DFT results

K2MnCl6 (potassium hexachloromanganate(IV)) (Fm-3m, cubic); N12; magnetic moment: 0.33 μ_B/atom
Ba3Zn4Ge2 (C2/m), (010) surface, 8.8 Å film; HSE06; workfunction: 2.53 eV
Fe2K2Rb4O5 (Cm, monoclinic), In_Fe (site 1 of 2), sublattice concentration 1/4; r²SCAN; total magnetization of the cell: 5 μB; maximum local spin moment: 3.486 μB
Ti2PdN (P63/mmc), neutral Ti vacancy, 32-atom cell, from the pure elements; r²SCAN; defect formation energy: 2.96 eV
GaYSe2(11-20) surface (R-3m, rhombohedral), film 8.1 angstroms in thickness; WC; ionization potential: 4.19 eV
full-Heusler Mn2TiGe(110) surface, film 8.2 angstroms in thickness; BEEF-vdW (remark: doubtful); workfunction: 4.56 eV
ordered AlTa0.5Nb0.5O4 (Cm, monoclinic), P_O (site 6 of 8), x_P = 12.5%; GGA-PBEsol; total magnetization of the cell: 1 μB; maximum local spin moment: 0.313 μB
La4SrTe5 (I4/mmm, tetragonal), V_Te^{0} (next to 2 La and 4 Sr), relative to the pure elements, supercell of 30 atoms; r²SCAN; defect formation energy: 4.48 eV
NiY2As2 (P6_3/mmc, hexagonal); PBEsol+DMFT; largest local d moment surviving at long times in the paramagnet: 0.020 μB; maximum short-time (τ = 0) d-shell moment: 0.954 μB
Cs2NaMnH6 (P-3m1), neutral Cs interstitial, 60-atom cell; GGA-PBEsol; total magnetization of the cell: 11 μB; maximum local spin moment: 1.571 μB
CaAsP2 (P-1, triclinic); MS1; electron band mass: 0.23 m_0
VMg6CaO8 (P4/mmm, tetragonal), v_Mg^{0} (site 1 of 3), relative to the pure elements, supercell of 32 atoms; GGA-PBEsol; defect formation energy: 3.83 eV